Compound; System; Functional; Mean net Bader charge of C [e]; Mean net Bader charge of Hf [e]; Mean net Bader charge of O [e]
polar orthorhombic (Pca21) HfO₂ with C on 3.12% of the cation sites; 0 GPa, Hf₃₁CO₆₄ quasirandom supercell, single configuration; r2SCAN+rVV10; 2.36; 2.73; -1.36